When Cu2SnSiO6 (Pmm2) is calculated with PBEsol+U (remark: not the ground state; doubtful: it relaxed to a cell whose proportions differ from the given one's by over 8%), the largest local magnetic moment (spin contribution) is 0.753 Bohr magnetons. We ran r2SCAN on NbAl (Fd-3m) and found that its volume is 16.7 Å^3/atom. When Ag4NiAu (P4/mmm) (in the unit cell of Rh4NiAu) is calculated with PBEsol, the theoretical energy gap is 0.00 eV. We ran r2SCAN on Si5C4Ge (I-4m2) (remark: without LO-TO splitting) and found that its highest-frequency Γ mode without LO–TO splitting is 831 1/cm. When BaAu4ZnIn (I-4m2) is calculated with LDA, the volume is 19.8 Å^3/atom. We ran HSE06 on Sr4Ir4AlGaSi2 (I4mm) and found that its volume is 23.5 Å^3/atom. When SrBiAsO6 (P312) is calculated with r2SCAN+D3(BJ), the E_form is -1.73 eV atom⁻¹. We ran PBEsol on A15 Cr3Ge and found that its volume is 11.6 Å^3/atom.